DFT results

At the LDA level, GeO2 (germanium dioxide) (I4/m) (remark: doubtful: it includes the strain energy of another functional's geometry) shows a total energy with respect to the rutile-type structure of 75.45 meV atom⁻¹. According to PBE, Nb6PtPd (P4/mmm) (-1% biaxial strain in the (110) plane) has a relative change in the (110) interplanar spacing of 1.095 %.